Simulation summary

| compound | system | functional | remark | result |
|---|---|---|---|---|
| HBr-mediated Mo–O bond scission in the MoO<sub>3</sub> model cluster MoO<sub>2</sub>(OH)-OMoO<sub>2</sub>OH in water | 3 more waters included explicitly, 1 mol dm⁻³ etchant with its components already associated, metal first takes up the new ligand | PBE0-D3(BJ)/SMD//B3LYP-D4 | this method missed its lab check; the vibrations don't confirm a saddle; the metal has fewer neighbors than in many solids, so may react far more easily than its film; the metal may hold too few waters; ωB97M-V's barriers on metals are below measured ones; forms with a further bridge, which can be much lower, were left out | Gibbs energy barrier at 25 °C (largest rise from the reactants or any minimum reached first) 42.8 kJ/mol; log10 of the Eyring rate per bond in s⁻¹ (25 °C, 1 mol/L of preassociated etchant) 5.3 |
| aqueous cleavage of the P-O bond of [PH(O)2-OPH(O)2]²⁻ by water | microsolvated by 3 additional waters, in pure water, associative channel | LC-ωPBE-D3(BJ)/SMD//B3LYP-D4 | this method missed its lab check; continuum solvation is poor at so high a charge | Gibbs energy barrier at 25 °C (largest rise from the reactants or any minimum reached first) 127.8 kJ/mol; log10 of the Eyring rate per bond in s⁻¹ (25 °C, in pure water) -9.6 |
| the aqueous cleavage of the Al-O bond of AlF2(H2O)-OAl(OH)2(H2O) (a cluster model of Al2O3) by OH⁻ | 3 further explicit waters, etchant at 1 mol/L, hydrolysis | ωB97M-V/SMD//B3LYP-D4 | this method missed its lab check; the metal has fewer neighbors than in many solids, so may react far more easily than its film; the metal may hold too few waters; ωB97M-V's barriers on metals are below measured ones; forms with a further bridge, which can be much lower, were left out | Gibbs energy barrier at 25 °C (largest rise from the reactants or any minimum reached first) 18.6 kJ/mol; log10 of the Eyring rate per bond in s⁻¹ (25 °C, 1 mol/L of etchant) 9.5 |
| Hf–O bond cleavage by H<sub>3</sub>PO<sub>4</sub> in the hafnium silicate cluster model HfF<sub>3</sub>-OSi(OH)<sub>3</sub> in aqueous solution | with 3 extra explicit water molecules and 1 M etchant, route where the new group first attaches to the metal | ωB97M-V/C-PCM//B3LYP-D4 | this method missed its lab check; rough, as its top isn't a saddle; the metal has fewer neighbors than in many solids, so may react far more easily than its film; the metal may hold too few waters; ωB97M-V's barriers on metals are below measured ones; forms with a further bridge, which can be much lower, were left out | Gibbs energy barrier at 25 °C (largest rise from the reactants or any minimum reached first) 95.8 kJ/mol; log10 of the Eyring rate per bond in s⁻¹ (25 °C, 1 mol/L of etchant) -4.0 |
| HCl-mediated Ge–Si bond scission in the SiGe model cluster GeH<sub>2</sub>(SiH<sub>3</sub>)-SiH<sub>3</sub> in water | 3 additional explicit water molecules, 1 M preassociated etchant, direct pathway without adduct formation | r2SCAN-D4/SMD//B3LYP-D4 | this method missed its lab check; ωB97M-V's barriers for Ge and SiGe are far above those from measured etch rates | Gibbs energy barrier at 25 °C (largest rise from the reactants or any minimum reached first) 154.5 kJ/mol; log10 of the Eyring rate per bond in s⁻¹ (25 °C, 1 mol/L of preassociated etchant) -14.3 |
| aqueous cleavage of the Si-N bond of Si(NH2)3-NH2 (a cluster model of silicon nitride) by water (helped by NH4⁺) | 1 M etchant, 3 more waters treated explicitly, associative channel | r2SCAN-D4/SMD//B3LYP-D4 | this method missed its lab check; ωB97M-V's Si-N barriers are far below those from measured etch rates | Gibbs energy barrier at 25 °C (largest rise from the reactants or any minimum reached first) 36.1 kJ/mol; log10 of the Eyring rate per bond in s⁻¹ (25 °C, 1 mol/L of etchant) 6.5 |
| H<sub>3</sub>PO<sub>4</sub>-mediated Hf–O bond scission in the HfO<sub>2</sub> model cluster Hf(OH)<sub>2</sub>F-OHf(OH)<sub>3</sub> in water | +3 explicit H₂O, c(etchant) = 1 mol/L, metal first coordinates the entering group, alternative to the most favorable path found | LC-ωPBE-D3(BJ)/SMD//B3LYP-D4 | this method missed its lab check; the vibrations don't confirm a saddle; the metal has fewer neighbors than in many solids, so may react far more easily than its film; the metal may hold too few waters; ωB97M-V's barriers on metals are below measured ones; forms with a further bridge, which can be much lower, were left out | Gibbs energy barrier at 25 °C (largest rise from the reactants or any minimum reached first) 71.1 kJ/mol |
| Ge-Ge bond cleavage by HF in the germanium cluster model Ge(GeH<sub>3</sub>)<sub>3</sub>-GeH<sub>3</sub> in water | 3 extra explicit H2O, [etchant] = 1 M, direct route, no adduct | PBE0-D3(BJ)/SMD//B3LYP-D4 | this method missed its lab check; ωB97M-V's barriers for Ge and SiGe are far above those from measured etch rates | Gibbs energy barrier at 25 °C (largest rise from the reactants or any minimum reached first) 182.4 kJ/mol; log10 of the Eyring rate per bond in s⁻¹ (25 °C, 1 mol/L of etchant) -19.2 |
| aqueous cleavage of the Si-N bond of Si(NH2)-NH at a corner of the cage Si4(NH)6, whose other corners bear H (a cluster model of silicon nitride) by acid hydrolysis with H3O⁺ | 1 M etchant, 3 more waters treated explicitly, associative channel | r2SCAN-D4/SMD//B3LYP-D4 | this method missed its lab check; ωB97M-V's Si-N barriers are far below those from measured etch rates | Gibbs energy barrier at 25 °C (largest rise from the reactants or any minimum reached first) 16.6 kJ/mol; log10 of the Eyring rate per bond in s⁻¹ (25 °C, 1 mol/L of etchant) 9.9 |
| the aqueous oxidation of the Ge-Si bond of Ge(SiH3)(OH)2-SiH3 (a cluster model of SiGe) by HO2⁻ | no further explicit waters, etchant at 1 mol/L, multistep oxidation | DLPNO-CCSD(T)/CBS//B3LYP-D4 plus ωB97M-V/SMD solvation | this method missed its lab check; with so few waters the separated reactants lie too high, so the etchant seems too reactive; ωB97M-V's barriers for Ge and SiGe are far above those from measured etch rates | Gibbs energy barrier at 25 °C (largest rise from the reactants or any minimum reached first) 31.4 kJ/mol; log10 of the Eyring rate per bond in s⁻¹ (25 °C, 1 mol/L of etchant) 7.3 |
| aqueous cleavage of the Ti-N bond of Ti(NH2)3-NHTi(NH2)3 (a cluster model of a nitrogen-rich nitride of Ti) by acid hydrolysis with H3O⁺ | reactants plus 3 explicit H2O, etchant conc. 1 M, hydrolysis route | r2SCAN-D4/SMD//B3LYP-D4 | this method missed its lab check; the metal has fewer neighbors than in many solids, so may react far more easily than its film; the metal may hold too few waters; ωB97M-V's barriers on metals are below measured ones; forms with a further bridge, which can be much lower, were left out | Gibbs energy barrier at 25 °C (largest rise from the reactants or any minimum reached first) 47.1 kJ/mol; log10 of the Eyring rate per bond in s⁻¹ (25 °C, 1 mol/L of etchant) 4.5 |
| the aqueous cleavage of the Si-O bond of Si(OH)3-OSiH3 (a cluster model of SiO2) by F⁻ | 3 further explicit waters, etchant at 1 mol/L, associative path | ωB97M-V/C-PCM//B3LYP-D4 | this method missed its lab check | Gibbs energy barrier at 25 °C (largest rise from the reactants or any minimum reached first) 52.3 kJ/mol; log10 of the Eyring rate per bond in s⁻¹ (25 °C, 1 mol/L of etchant) 3.6 |
| the aqueous cleavage of the Si-C bond of SiF3-CH3 (a cluster model of a low-k organosilicate) by HF2⁻ | no further explicit waters, etchant at 1 mol/L, associative path | DLPNO-CCSD(T)/CBS//B3LYP-D4 plus ωB97M-V/SMD solvation | this method missed its lab check; with so few waters the separated reactants lie too high, so the etchant seems too reactive | Gibbs energy barrier at 25 °C (largest rise from the reactants or any minimum reached first) 124.2 kJ/mol; log10 of the Eyring rate per bond in s⁻¹ (25 °C, 1 mol/L of etchant) -9.0 |
| Ge-S bond breaking by acid hydrolysis (H<sub>3</sub>O⁺, aqueous) in the GeH<sub>2</sub>(OH)-SGeH<sub>3</sub> cluster model of GeS<sub>2</sub> | 3 extra explicit H2O, [etchant] = 1 M, direct route, no adduct | LC-ωPBE-D3(BJ)/SMD//B3LYP-D4 | this method missed its lab check; probably too high, as the hydronium must stay beside the bond | Gibbs energy barrier at 25 °C (largest rise from the reactants or any minimum reached first) 105.2 kJ/mol; log10 of the Eyring rate per bond in s⁻¹ (25 °C, 1 mol/L of etchant) -5.6 |
| SiGe cluster model Ge(GeH<sub>3</sub>)<sub>2</sub>(SiH<sub>3</sub>)-H undergoing Ge-H oxidation by aqueous HO<sub>2</sub>⁻ | microsolvated by 3 additional waters, 1 mol/L etchant, concerted oxidation | PBE0-D3(BJ)/SMD//B3LYP-D4 | this method missed its lab check; B3LYP-D4 and ωB97M-V disagree, so the saddle may be misplaced; ωB97M-V's barriers for Ge and SiGe are far above those from measured etch rates | Gibbs energy barrier at 25 °C (largest rise from the reactants or any minimum reached first) 101.7 kJ/mol; log10 of the Eyring rate per bond in s⁻¹ (25 °C, 1 mol/L of etchant) -5.0 |
| aqueous reaction in which the ClO⁻ anion oxidizes the silicon–germanium bond of the SiGe model cluster Si(GeH<sub>3</sub>)(OH)<sub>2</sub>-GeH<sub>3</sub> | extra explicit H2O: 3, etchant: 1 mol/L, reaction type: multistep oxidation | LC-ωPBE-D3(BJ)/SMD//B3LYP-D4 | this method missed its lab check; ωB97M-V's barriers for Ge and SiGe are far above those from measured etch rates | Gibbs energy barrier at 25 °C (largest rise from the reactants or any minimum reached first) 59.4 kJ/mol; log10 of the Eyring rate per bond in s⁻¹ (25 °C, 1 mol/L of etchant) 2.4 |
| aqueous cleavage of the Si-F bond of Si(OSiH3)3-F (a cluster model of fluorinated SiO2) by acid hydrolysis with H3O⁺ | explicit solvation by 3 further H2O, 1 mol dm⁻³ etchant, associative mechanism as an alternative to the lowest route found | r2SCAN-D4/SMD//B3LYP-D4 | this method missed its lab check; probably too high, as the hydronium must stay beside the bond | Gibbs energy barrier at 25 °C (largest rise from the reactants or any minimum reached first) 102.6 kJ/mol |
| aqueous oxidation of the Si-H bond of Si(OSiH3)3-H (a cluster model of silicon's native oxide) by H2O2 with HF | +3 explicit H2O, [preassociated etchant] = 1 M, stepwise oxidation | ωB97M-V/SMD//B3LYP-D4 | this method missed its lab check | Gibbs energy barrier at 25 °C (largest rise from the reactants or any minimum reached first) 129.5 kJ/mol; log10 of the Eyring rate per bond in s⁻¹ (25 °C, 1 mol/L of preassociated etchant) -9.9 |
| the aqueous cleavage of the Si-N bond of Si(OH)2F-NHSiH3 (a cluster model of silicon nitride) by H3PO4 | 3 further explicit waters, etchant at 1 mol/L, associative path | ωB97M-V/C-PCM//B3LYP-D4 | this method missed its lab check; ωB97M-V's Si-N barriers are far below those from measured etch rates | Gibbs energy barrier at 25 °C (largest rise from the reactants or any minimum reached first) 34.2 kJ/mol; log10 of the Eyring rate per bond in s⁻¹ (25 °C, 1 mol/L of etchant) 6.8 |
| aqueous Si-N acid hydrolysis of Si(NH<sub>2</sub>)<sub>3</sub>-NHSiF<sub>3</sub> (SiN cluster model) with H<sub>3</sub>O⁺ | 1 M etchant, 3 more waters treated explicitly, associative channel | ωB97M-V/C-PCM//B3LYP-D4 | this method missed its lab check; probably overstates the barrier, as another protonated group would leave first; ωB97M-V's Si-N barriers are far below those from measured etch rates | Gibbs energy barrier at 25 °C (largest rise from the reactants or any minimum reached first) 108.2 kJ/mol; log10 of the Eyring rate per bond in s⁻¹ (25 °C, 1 mol/L of etchant) -6.2 |
| H<sub>3</sub>PO<sub>4</sub>-mediated Si–O bond scission in the SiO<sub>2</sub> model cluster Si(OH)<sub>3</sub>-OSiH<sub>3</sub> in water | explicit solvation by 3 further H2O, 1 mol dm⁻³ etchant, associative mechanism as an alternative to the lowest route found | ωB97M-V/C-PCM//B3LYP-D4 | this method missed its lab check | Gibbs energy barrier at 25 °C (largest rise from the reactants or any minimum reached first) 90.7 kJ/mol |
| Si(SiH<sub>3</sub>)(SnH<sub>3</sub>)(OH)-SiH<sub>3</sub>/H2O etch reaction (SiGeSn cluster model, Si-Si bond breaking, aqueous) | direct mechanism in pure water, no adduct, 3 extra explicit H2O | ωB97M-V/SMD//B3LYP-D4 | this method missed its lab check | Gibbs energy barrier at 25 °C (largest rise from the reactants or any minimum reached first) 115.9 kJ/mol; log10 of the Eyring rate per bond in s⁻¹ (25 °C, in pure water) -7.5 |
| Ge–H bond rupture by H2O attack on the Ge model cluster GeH<sub>2</sub>(GeH<sub>3</sub>)–H in liquid water | direct mechanism in pure water, no adduct, 3 extra explicit H2O | ωB97M-V/C-PCM//B3LYP-D4 | this method missed its lab check; ωB97M-V's barriers for Ge and SiGe are far above those from measured etch rates | Gibbs energy barrier at 25 °C (largest rise from the reactants or any minimum reached first) 200.4 kJ/mol; log10 of the Eyring rate per bond in s⁻¹ (25 °C, in pure water) -22.3 |
| HBr-mediated Ga–Sb bond scission in the GaSb model cluster Ga(OH)<sub>2</sub>(H<sub>2</sub>O)-SbH<sub>2</sub> in water | 3 additional explicit water molecules, 1 M preassociated etchant, direct pathway without adduct formation | ωB97M-V/SMD//B3LYP-D4 | this method missed its lab check; a lower path may exist; the metal has fewer neighbors than in many solids, so may react far more easily than its film; the metal may hold too few waters; ωB97M-V's barriers on metals are below measured ones | Gibbs energy barrier at 25 °C (largest rise from the reactants or any minimum reached first) 94.6 kJ/mol; log10 of the Eyring rate per bond in s⁻¹ (25 °C, 1 mol/L of preassociated etchant) -3.8 |